First-principles data

Formula  Symmetry  Case  Method  Remark  Defect formation enthalpy ΔH_f [eV]
K2HfTaO6  Fm-3m, no. 225  neutral interstitial N, 40-atom cell, from the pure elements  rev-vdW-DF2  doubtful: it includes the strain energy of another functional's geometry  1.59
TiTa2VSi8  C2, no. 5  neutral interstitial H, 36-atom cell, from the pure elements  MS0  doubtful: it includes the strain energy of another functional's geometry  1.43
Ti3InN2  P63/mmc  neutral Ti vacancy (3-fold site), 48-atom cell, from the pure elements  r2SCAN+SOC  doubtful: it includes the strain energy of another functional's geometry  2.48
ordered Cd0.4Hg0.6S0.6Se0.4  Imm2, no. 44  neutral interstitial Li, 30-atom cell, from the pure elements  PET-OMAD-S (machine-learned potential)  -  -1.25